DFT results

## 2H-AlN, Ge_Al–Mg_Al center, charge +1, spin 1/2, about Cs symmetry, nucleus: Al with 4 N at 1.87 to 1.91 Å, 1.91 Å from the atom with the most spin, mean of 2 alike
HSE06 hybrid DFT results
remark: the isotropic part lacks core polarization
isotropic ²⁷Al HFCC: -26.1 MHz
²⁷Al dipolar hyperfine coupling b (A∥ = a_iso + 2b): 1.01 MHz

## the transition state of the gas-phase ligand exchange SiBr4 + AlI3 → SiBr3I + AlBrI2, singlet path
ωB97X-D3(BJ) results
absolute value of the imaginary frequency: 54 1/cm
net Hirshfeld charge on the first reactant moiety: 0.02 e

## Al2Pt in Fm-3m, no. 225, fluorite phase, relaxed tensile test along [100], constant confining pressure of 4 GPa, σ and ε referenced to the hydrostatically compressed crystal
r2SCAN meta-GGA results
smallest Christoffel matrix eigenvalue ρv² over all directions at 7.5% tensile strain: 4.3 GPa

## alpha-Al2O3, Ca_Al–H_i center, charge +1, spin 1/2, about C1 symmetry, nucleus: O with 4 Al at 1.86 to 1.99 Å, 2.58 Å from the atom with the most spin
r2SCAN on HSE06 geometries results
remark: in a test radical the isotropic part was over 25% off the all-electron value
isotropic ¹⁷O hyperfine constant A_iso: -5.93 MHz
¹⁷O anisotropic HFCC A_aniso (A∥ = A_iso + 2A_aniso): -7.08 MHz